Compound & Space group & System & Functional & Result \\
\hline
Hf$_4$Os$_7$Si$_6$ & #229 & - & GGA-PBE & average volume per atom 15.4 Å3/atom \\
FeCrV$_2$O$_8$ & #51 & - & r2SCAN+U & density 3.99 g/cm3; energy above the convex hull of competing phases 5 meV/atom \\
cubic lead hafnate & - & - & GGA-PBE & net spin moment 0.00 Bohr magnetons per atom \\
Ca$_2$Cu$_3$O$_4$Cl$_2$ & #139 & - & r²SCAN & E$_f$ -1.73 eV atom⁻¹ \\
CuCrF$_6$ & #14 & - & r2SCAN+U & density 4.18 g/cm3; energy above the convex hull of competing phases 9 meV/atom \\
Mg$_3$MnS$_4$ & #221 & - & r²SCAN & E$_f$ -1.53 eV atom⁻¹ \\
RbCoO$_2$ & #33 & - & r2SCAN+U & maximum local magnetic moment 2.70 Bohr magnetons; volume magnetization μ$_{0M}$ 0.00 T; min(E$_{non}$-FM) − E$_{FM}$ -260.7 meV per magnetic atom \\
WRhB & #63 & no spin & r²SCAN & E$_f$ -0.27 eV atom⁻¹ \\